Computed values

formula; symmetry; method; calculated band gap [eV]
GeTiO4; Cmmm, #65; HSEsol; 2.8